| compound | case | functional | remark | result |
|---|---|---|---|---|
| slab model of the orthorhombic Pca21 HfO2 (100) surface (free-standing, 6 cation layers) | polar axis along c, under -3% biaxial strain, clean surfaces | r²SCAN+rVV10 | this method missed its lab check | interlayer relaxation between cation layers 1 and 2 relative to the bulk (numbered from the surface, averaged over both faces) 1.8 %; interlayer relaxation between cation layers 2 and 3 relative to the bulk (numbered from the surface, averaged over both faces) 0.8 %; interlayer relaxation between cation layers 3 and 4 relative to the bulk (numbered from the surface, averaged over both faces) 0.5 % |
| a free-standing (011) film of 8 cation layers cut from monoclinic (P21/c) ZrO2 | with 5 H2O taken up on each face per 38 Å² cell | r²SCAN+rVV10 | not checked against measurements | interlayer relaxation between cation layers 1 and 2 relative to the bulk (numbered from the surface, averaged over both faces) 2.8 %; interlayer relaxation between cation layers 2 and 3 relative to the bulk (numbered from the surface, averaged over both faces) -1.1 %; interlayer relaxation between cation layers 3 and 4 relative to the bulk (numbered from the surface, averaged over both faces) 2.2 %; interlayer relaxation between cation layers 4 and 5 relative to the bulk (numbered from the surface, averaged over both faces) -0.7 % |
| a free-standing (111) film of 3 cation layers cut from monoclinic (P21/c) Hf0.5Zr0.5O2 | Hf and Zr in alternate planes, with 4 H2O taken up on each face per 49 Å² cell | r²SCAN+rVV10 | not checked against measurements; sensitive to the arrangement of H | interlayer relaxation between cation layers 1 and 2 relative to the bulk (numbered from the surface with the higher vacuum level) 0.2 %; interlayer relaxation between cation layers 2 and 3 relative to the bulk (numbered from the surface with the higher vacuum level) 0.4 % |